Simulation summary

GdRuO4 (C2/c); r2SCAN; shear modulus G 76 GPa; elastic modulus (E) 197 GPa